Computed values

crystal & space group & system & functional & remark & result \\
\hline
LiZrPdAl & F-43m & Y substituting for Zr, 1 in 8 & r2SCAN+SOC & - & substitution energy 0.4 eV \\
Hf₂ZrC₃ & P3̄m1, no. 164 & neutral zirconium vacancy, 36 atoms per supercell & r2SCAN meta-GGA & - & density of states within about 0.4 eV of the Fermi level 0.283 states/eV per atom \\
tetragonal LaOBiS₂ & - & - & SevenNet-0+D3(BJ) (machine-learned potential) & - & volume 22 Å³ per atom \\
diplatinum silicide & P31m, no. 157 & - & r2SCAN meta-GGA & - & density of states within about 0.4 eV of the Fermi level 0.201 states/eV per atom \\
Al₇PSb₆ & I4̄m2, no. 119 & neutral phosphorus-on-aluminum antisite defect (site 1 of 4), relative to the pure elements, supercell of 28 atoms & HSE06 hybrid DFT & doubtful: it includes the strain energy of another functional's geometry & formation energy 2.4 eV \\
BaMnRhP₂ & I4̄m2, no. 119 & neutral barium vacancy, relative to the pure elements, supercell of 25 atoms & DFT-LDA & doubtful: it includes the strain energy of another functional's geometry & formation energy 3.5 eV \\
SiSn(101̄0) slab & P3̄m1, no. 164 & H-terminated 14.7 Å slab & HSE06 hybrid DFT & - & distance between the film's outermost nuclei other than H 13.40 Å; shortest distance between two atoms other than H 2.334 Å \\
PtNi₂(001) slab & I4₁/amd, no. 141 & d_slab = 16.5 Å & DFT (PBEsol) & - & work function 5.4 eV \\